Calculated properties

When substitutional Ge on the Ga site at the Ga core of a Lomer dislocation in GaAs [F-43m] (Burgers vector 1/2⟨110⟩, line along ⟨110⟩, glide plane (001), core structure: 5/7 ring, one defect per 16.0 Å of line) is calculated with HSE06 on r2SCAN geometries (remark: the same calculation in r2SCAN missed its lab check in Si; includes the potential of a charged line, which depends on the cell; the crystal between the cell's cores is strongly sheared), the binding energy to the dislocation (positive if they attract, Fermi level 0.28 eV above the valence band) is 1.05 eV and the binding energy to the dislocation (positive if they attract, Fermi level 0.69 eV above the valence band) is 1.05 eV. We ran r²SCAN on an O atom (neighbours Ga at 1.82 Å (which has 4 O), Zn at 2.07 Å (4 O), Zn at 2.15 Å (5 O), In at 2.22 Å (5 O); 3.13 Å from the defect) at an O vacancy holding one H (charge -1; as H on metal; the missing O was bonded to 2 Ga and 2 Zn; nearest metals Ga at 1.8 Å, Zn at 2.2 Å, Ga at 2.4 Å, Zn at 3.3 Å and Ga at 3.6 Å) in non-crystalline In–Ga–Zn oxide with [In]:[Ga]:[Zn] = 1:3:2 (remark: such values missed their lab check; a learned potential made the glass; metals trap two of the electrons, and in HSE06 such forms are almost never as stable as charge +1) and found that its quadrupole coupling C_Q of ¹⁷O is -3.28 MHz and its field-gradient asymmetry η is 0.82. We ran optB86b-vdW on r2SCAN geometries on Sc impurity in Pd2Si [P-62m] (chemical-potential range limited by precipitation of the pure elements or by vacancies forming spontaneously, without other compounds as competing phases) (remark: the same calculation in r2SCAN missed its lab check) and found that its equilibrium activation energy of diffusion by Pd vacancies, from its most stable site (Pd-rich) is 4.23 eV and its equilibrium activation energy of diffusion by Pd vacancies, from its most stable site (Si-rich) is 1.76 eV. When an O atom (bonded to 2 In and 1 Ga; 3.89 Å from the defect) at an O vacancy holding one H (charge +1; as H on metal; the missing O was bonded to 1 In and 2 Ga; nearest metals Ga at 1.9 Å, Ga at 2.5 Å, In at 2.6 Å, In at 2.9 Å and Ga at 3.6 Å) in non-crystalline In-Ga oxide of metal composition In:Ga = 2:1 is calculated with r²SCAN (remark: not checked against measurements; a learned potential made the glass; without the cell's charged background, about 0.2 eV higher per unit of positive charge; with the core hole its sign may differ), the initial-state O 1s binding-energy shift (relative to its element's mean in the defect-free film) is -0.24 eV and the initial-state O 1s binding-energy shift (relative to the same atom without the defect) is -0.03 eV. We ran LAK on r2SCAN geometries on an O atom (bonded to 3 Ga; 3.36 Å from the defect) at interstitial H (charge -1; as H on metal; nearest metals Ga at 1.7 Å, Ga at 1.9 Å, In at 3.3 Å, Ga at 3.4 Å and Ga at 3.4 Å) in non-crystalline In-Ga oxide of metal composition In:Ga = 1:2 (remark: such values missed their lab check; a learned potential made the glass; usually not the lowest form at this charge) and found that its quadrupole coupling C_Q of ¹⁷O is 6.37 MHz. When the gas-phase dissociative ionization e⁻ + TeCl(NHtBu) → Te(NHtBu) + Cl⁺ + 2 e⁻ is calculated with CCSD(T)//ωB97X-D3(BJ) (remark: not checked against measurements), the thermochemical threshold energy at 0 K is 15.65 eV. When gaseous IrH(CH3O)Cl3 is calculated with r2SCAN-D4//ωB97X-D3(BJ) (remark: the singlet is spin-contaminated, so the true gap may be twice this; strong spin-orbit coupling is left out), the energy of the singlet relative to the triplet is 15.5 kJ/mol. When the reaction MoH2(EtCp)2* → MoH(EtCp)2* + H* on Mo(110) precovered with 9.1 NH per nm² (1.75 nm² of surface per periodic cell) is calculated with harmonic transition-state theory on RPBE//rev-vdW-DF2 (remark: the layer has a lower arrangement that the search missed; the barrier may be far too high, as the path may not begin at the reactant's lowest pose; may be too fast, as any rise to the separated fragments isn't counted), the log10 of the reaction probability per collision from the gas (300 °C, if the layer doesn't block it) is -14.4. We ran r2SCAN+rVV10//rev-vdW-DF2 on N(CH3)2 on Al/Cu-terminated θ-CuAl2(101) (remark: the same calculation in rev-vdW-DF2 missed its lab check) and found that its formation energy (against CH4(g), NH3(g) and H2(g)) is 0.84 eV. We ran RPBE//r2SCAN+rVV10 on the etch step (*O)SiF3 + HCOOH(g) → *OH + SiF3(OCHO)(g) (HCOOH breaking the last Si-O back bond; once the site has reacted with 2 HF) on SiO2(101) surface in the α-cristobalite phase with a silanol number of 4.9 OH/nm² (single silanols) (computational cell spanning 1.63 nm² in the surface plane) (remark: r2SCAN+rVV10 missed its lab check on barriers; a higher saddle may lie on the way; the saddle covers only a later part of the step; the saddle covers only part of the step; the saddle may be that of another motion) and found that its reverse barrier (from the adsorbed products) is 0.95 eV. When an O atom (bonded to 3 Ga; 3.31 Å from the defect) at an O vacancy holding one H (charge -1; as H on metal; the missing O was bonded to 3 Ga; nearest metals Ga at 1.6 Å, Ga at 1.9 Å, Ga at 2.1 Å, Ga at 3.2 Å and Ga at 3.4 Å) in a-Ga2O3 is calculated with r²SCAN (remark: such values missed their lab check; a learned potential made the glass; metals trap two of the electrons), the quadrupole coupling C_Q of ¹⁷O is 5.99 MHz and the field-gradient asymmetry η is 0.79. We ran r²SCAN on an O atom (bonded to 1 In, 1 Ga and 1 Zn at 1.85 to 2.09 Å) in amorphous In-Ga-Zn oxide (In:Ga:Zn = 2:3:1) (defect-free, quenched sample 3) (remark: such values missed their lab check; a learned potential made the glass) and found that its quadrupole coupling C_Q of ¹⁷O is 4.69 MHz and its field-gradient asymmetry η is 0.36. When HfO2 (polar orthorhombic, No. 29) doped with Al and V on 6.25% and 6.25% of the cation sites respectively (fully relaxed at zero stress, one Hf28Al2V2O64 special quasirandom structure, uniform switching path that exchanges the polar and spacer layers) is calculated with r²SCAN (remark: not checked against measurements), the switching barrier is 5.3 meV per formula unit, the energy of the reversed state relative to the start, with the dopants left in place is -8.8 meV per formula unit and the spontaneous polarization (half the charge switched along c) is 31.6 μC/cm². When CH3OH* → CH2OH* + H* on Rh(111) already carrying 11.9 × 10¹⁴ O adatoms/cm² (1.01 nm² of surface per periodic cell) is calculated with RPBE//rev-vdW-DF2 (remark: the barrier may be too high, as the path starts above the reactants' lowest state; any barrier to entering the layer is left out), the energy of the transition state relative to the gas-phase reactant is 1.11 eV. When a C atom (in CHO2; bonded to H and 2 O) of the adsorbed product of the step OH* + HCOOH → O2CH* + H2O on anatase TiO2(001) hydroxylated to 4.7 terminal OH groups/nm² (adsorbed at an areal density of 0.78/nm²) is calculated with PBEsol ΔSCF on r2SCAN+rVV10 geometries (remark: the real surface's full reconstruction is left out; the product may have lower forms; less sure, as electrons probably drifted into a level that the hole pulls down), the core-level C 1s binding energy (from the vacuum level of the adsorbate-free surface, calibrated to one measured line) is 294.39 eV. When C on Al's site next to C on O's site in α-Al2O3 [R-3c] (charge 0, spin 1/2, about C1 symmetry, nucleus: O with 4 Al at 1.86 to 1.98 Å, 2.78 Å from the atom with the most spin) is calculated with HSE, the net p spin on the atom (in its PAW sphere) is 0.028 electrons.